First-principles data

Calculations on the recoil ejection of F from the surface of F/H-terminated AlN(10-10) surface, with one F atop every topmost Al and one H atop every topmost N (single trajectory, topmost F bonded to 1 surface Al atom and given 7.99 eV of kinetic energy along the outward normal, 0.93 nm² supercell, T = 0 K) with r2SCAN molecular dynamics yield a mag. moment on the F (atomic spheres, 6.2 fs) of 0.00 μ_B, a mag. moment on the F (atomic spheres, 13.44 fs) of 0.00 μ_B, a mag. moment on the F (atomic spheres, 20.64 fs) of 0.00 μ_B, a mag. moment on the F (atomic spheres, 31.14 fs) of 0.36 μ_B, a mag. moment on the F (atomic spheres, 44.64 fs) of 0.52 μ_B and a mag. moment on the F (atomic spheres, 59.64 fs) of 0.57 μ_B.